DFT results

BaCdAs2O7 (space group P-1), at 300 K
functional: DFT (r2SCAN)
lattice thermal conductivity (a): 1.4 W/(m K)
lattice thermal conductivity (b): 1.1 W/(m K)
lattice thermal conductivity (c): 1.1 W/(m K)

CrVMo2O6 (space group R3), at 300 K
functional: r2SCAN+U
lattice thermal conductivity: 26 W/(m K)
isotopically pure lattice thermal conductivity: 26 W/(m K)
lattice thermal conductivity in 100 nm grains: 13 W/(m K)
lattice thermal diffusivity: 9.0 mm²/s
isochoric heat capacity: 2.84 MJ/(m³ K)
heat capacity weighted anharmonic linewidth percent of frequency: 0.77

tetragonal Al<sub>4</sub>C<sub>2</sub>SeS (space group I-4), at a temperature of 300 K
functional: DFT (r2SCAN)
lattice thermal conductivity (a): 33 W/(m K)
lattice thermal conductivity (b): 33 W/(m K)
lattice thermal conductivity (c): 35 W/(m K)

GaPSe4 (space group I-4), at 300 K
functional: r2SCAN+rVV10
lattice thermal conductivity (a): 3.0 W/(m K)
lattice thermal conductivity (b): 3.0 W/(m K)
lattice thermal conductivity (c): 4.6 W/(m K)

tetragonal YBi<sub>2</sub>O<sub>4</sub>I (space group P4/mmm), at a temperature of 600 K
functional: DFT (r2SCAN)
lattice thermal conductivity: 2.9 W/(m K)
isotopically pure lattice thermal conductivity: 2.9 W/(m K)
lattice thermal conductivity in 100 nm grains: 2.5 W/(m K)
lattice thermal diffusivity: 1.3 mm²/s
isochoric heat capacity: 2.15 MJ/(m³ K)
heat capacity weighted anharmonic linewidth percent of frequency: 7.0

monoclinic Ca<sub>5</sub>N<sub>2</sub>Se<sub>2</sub> (space group C2/m), at a temperature of 300 K
functional: DFT (r2SCAN)
lattice thermal conductivity: 2.1 W/(m K)
isotopically pure lattice thermal conductivity: 2.1 W/(m K)
lattice thermal conductivity in 100 nm grains: 1.5 W/(m K)
lattice thermal diffusivity: 1.2 mm²/s
isochoric heat capacity: 1.72 MJ/(m³ K)
heat capacity weighted anharmonic linewidth percent of frequency: 7.2

orthorhombic vanadium(III) phosphate (space group Cmcm), at a temperature of 300 K
functional: r2SCAN+U
lattice thermal conductivity: 21 W/(m K)
isotopically pure lattice thermal conductivity: 21 W/(m K)
lattice thermal conductivity in 100 nm grains: 13 W/(m K)
lattice thermal diffusivity: 8.7 mm²/s
isochoric heat capacity: 2.45 MJ/(m³ K)
heat capacity weighted anharmonic linewidth percent of frequency: 0.87

orthorhombic potassium palladium sulfide K<sub>2</sub>PdS<sub>2</sub> (space group Immm), at a temperature of 600 K
functional: DFT (r2SCAN)
lattice thermal conductivity: 1.7 W/(m K)
isotopically pure lattice thermal conductivity: 1.7 W/(m K)
lattice thermal conductivity in 100 nm grains: 1.5 W/(m K)
lattice thermal diffusivity: 1.0 mm²/s
isochoric heat capacity: 1.69 MJ/(m³ K)
heat capacity weighted anharmonic linewidth percent of frequency: 4.9

MgHgO2 (space group C2/c), at 600 K
functional: DFT (r2SCAN)
lattice thermal conductivity (a): 6.7 W/(m K)
lattice thermal conductivity (b): 4.7 W/(m K)
lattice thermal conductivity (c): 5.9 W/(m K)

rhombohedral scandium iridium oxide Sc<sub>3</sub>IrO<sub>6</sub> (space group R-3), at a temperature of 600 K
functional: DFT (r2SCAN)
lattice thermal conductivity (a): 5.7 W/(m K)
lattice thermal conductivity (b): 5.7 W/(m K)
lattice thermal conductivity (c): 5.4 W/(m K)

BaGe2O5 (space group Cmce), at 300 K
functional: DFT (r2SCAN)
lattice thermal conductivity: 4.7 W/(m K)
isotopically pure lattice thermal conductivity: 4.8 W/(m K)
lattice thermal conductivity in 100 nm grains: 3.2 W/(m K)
lattice thermal diffusivity: 1.9 mm²/s
isochoric heat capacity: 2.52 MJ/(m³ K)
heat capacity weighted anharmonic linewidth percent of frequency: 1.7

tetragonal copper indium aluminum telluride Cu<sub>2</sub>InAlTe<sub>4</sub> (space group I-42m), at a temperature of 300 K
functional: r2SCAN+rVV10
lattice thermal conductivity: 8.9 W/(m K)
isotopically pure lattice thermal conductivity: 9.1 W/(m K)
lattice thermal conductivity in 100 nm grains: 3.6 W/(m K)
lattice thermal diffusivity: 6.4 mm²/s
isochoric heat capacity: 1.39 MJ/(m³ K)
heat capacity weighted anharmonic linewidth percent of frequency: 1.2

monoclinic B<sub>3</sub>AsO<sub>6</sub> (space group C2), at a temperature of 300 K
functional: DFT (r2SCAN)
lattice thermal conductivity (a): 5.6 W/(m K)
lattice thermal conductivity (b): 2.7 W/(m K)
lattice thermal conductivity (c): 3.2 W/(m K)

orthorhombic magnesium cadmium zinc selenide Mg<sub>2</sub>CdZn<sub>2</sub>Se<sub>5</sub> (space group Imm2), at a temperature of 300 K
functional: r2SCAN+rVV10
lattice thermal conductivity: 6.5 W/(m K)
isotopically pure lattice thermal conductivity: 6.7 W/(m K)
lattice thermal conductivity in 100 nm grains: 3.4 W/(m K)
lattice thermal diffusivity: 4.2 mm²/s
isochoric heat capacity: 1.56 MJ/(m³ K)
heat capacity weighted anharmonic linewidth percent of frequency: 1.1

monoclinic Cs<sub>2</sub>SiS<sub>3</sub> (space group C2/m), at a temperature of 300 K
functional: r2SCAN+rVV10
lattice thermal conductivity (a): 0.57 W/(m K)
lattice thermal conductivity (b): 0.82 W/(m K)
lattice thermal conductivity (c): 0.51 W/(m K)

rhombohedral lanthanum titanium oxide La<sub>4</sub>Ti<sub>3</sub>O<sub>12</sub> (space group R-3), at a temperature of 600 K
functional: DFT (r2SCAN)
lattice thermal conductivity: 1.9 W/(m K)
isotopically pure lattice thermal conductivity: 1.9 W/(m K)
lattice thermal conductivity in 100 nm grains: 1.8 W/(m K)
lattice thermal diffusivity: 0.59 mm²/s
isochoric heat capacity: 3.15 MJ/(m³ K)
heat capacity weighted anharmonic linewidth percent of frequency: 7.6